First-principles data

- clean m-HfO₂(001), C atom (in CHO2; bonded to H and 2 O) of reacted HCOOH (split into CHO2 (on Hf) and H (on O)), at a coverage of 0.95/nm²: PBEsol ΔSCF on r2SCAN+rVV10 geometries (remark: its lab check passed, but had no case like this; the surface is metastable, as it has a lower form; other products may be lower; less sure, as electrons probably drifted into a level that the hole pulls down) binding energy Eb of the carbon 1s level with respect to the vacuum level of the surface without adsorbates (calibrated to one measured line) 294.58 eV